{"compound": "Mg₂BaP₂O₈", "space_group": "P3̄, #147", "system": "(101̄1)-oriented surface, 4.0 Å slab", "method": "HSE", "average nearest-neighbor distance [Å]": 1.704, "slab thickness d between the centres of the outermost atoms [Å]": 2.103, "shortest interatomic contact [Å]": 1.503}
{"compound": "FeWV₂", "space_group": "Fm3̄m, #225", "system": "(110)-oriented surface, 6.2 Å slab", "method": "LDA", "remark": "doubtful", "WF [eV]": 4.66}
{"compound": "Zn₄MgS₃Te₂", "space_group": "Cm, #8", "system": "neutral copper interstitial (Cuᵢ), periodic cell with 30 atoms", "method": "SCAN+rVV10", "remark": "doubtful: the moment doesn't fit the electron count, so bands are partly filled on this k-mesh", "net spin magnetisation per cell [μ_B]": 0.873, "max. atomic spin moment m_s [μ_B]": 0.072}
{"compound": "chalcopyrite cadmium tin diphosphide", "system": "scandium substitutional on cadmium (Sc_Cd), 1 of 8 replaced", "method": "HSE", "remark": "doubtful: it includes the strain energy of another functional's geometry", "substitution energy E_sub [eV]": -0.81}
{"compound": "Ti8Si", "space_group": "I4/mmm", "system": "(100) surface, 12.9 Å film", "method": "PET-OMat-S (machine-learned potential)", "E_surf [J m-2]": 1.87}
{"compound": "PtIr₂", "space_group": "Cmcm, #63", "system": "nickel substitutional on platinum (Ni_Pt), 1 of 12 replaced", "method": "r²SCAN", "electronic DOS in a window of about ±0.4 eV centered on the Fermi energy [states/eV per atom]": 1.136}
{"compound": "Ti4Co7Ge6", "space_group": "Im-3m", "method": "AM05", "electronic DOS in a window of about ±0.4 eV centered on the Fermi energy [states/eV per atom]": 0.771}
{"compound": "CaZnSiGeN4", "space_group": "I-4", "method": "r²SCAN", "excess enthalpy over a mechanical mixture of I4̄ CaZnSi₂N₄ and I4̄ CaZnGe₂N₄ [meV/atom]": 16.12}